Computed values

cubic silicon carbide (space group F-43m), H interstitial at the C-core 30° Shockley partial dislocation, Burgers vector 1/6⟨112⟩, line along ⟨110⟩, glide plane (111), core structure: glide set, with its core atoms paired along the line, one defect per 12.3 Å of line
functional: HSE06 on r2SCAN geometries
remark: the same calculation in r2SCAN missed its lab check in Si; the core shifts or is rebuilt, so it depends on the defects' spacing
binding energy to the dislocation (positive = attractive) at a Fermi level 0.53 eV above the VBM: 1.38 eV
binding energy to the dislocation (positive = attractive) at a Fermi level 2.23 eV above the VBM: 2.67 eV

cubic silicon (space group Fd-3m), S interstitial at the perfect 60° dislocation, Burgers vector 1/2⟨110⟩, line along ⟨110⟩, glide plane (111), core structure: glide set, with a 5/7 ring and its core atoms paired along the line, one defect per 15.4 Å of line
functional: HSE06 on r2SCAN geometries
remark: the same calculation in r2SCAN missed its lab check
binding energy to the dislocation (positive = attractive) at a Fermi level 0.23 eV above the VBM: 2.67 eV
binding energy to the dislocation (positive = attractive) at a Fermi level 0.73 eV above the VBM: 2.67 eV